Simulation summary

When orthorhombic YDS in Pnma, orthorhombic is calculated with DFT (r2SCAN), the net spin moment is 0.00 μB per atom.
We ran DFT (r2SCAN) on Mg14ZnO15 in I4/m and found that its net spin moment is 0.00 μB per atom.
When Ir5HgPb2Sn4 in P-3m1 is calculated with DFT (r2SCAN), the net spin moment is 0.00 μB per atom.
We ran r²SCAN+rVV10 on rhombohedral Si3C3H in R-3m, rhombohedral and found that its net spin moment is 0.00 μB per atom.
When KC8 in Fddd is calculated with DFT (r2SCAN), the net spin moment is 0.00 μB per atom.
We ran DFT (r2SCAN) on rhombohedral Li2AlB4 in R-3m, rhombohedral and found that its net spin moment is 0.00 μB per atom.
We ran r²SCAN+rVV10 on trigonal Na2Sc3Te4 in P-3m1, trigonal and found that its net spin moment is 0.00 μB per atom.
We ran r²SCAN+D4 on tetragonal ordered Hf1.5Ti0.5Te in P4mm, tetragonal and found that its net spin moment is 0.00 μB per atom.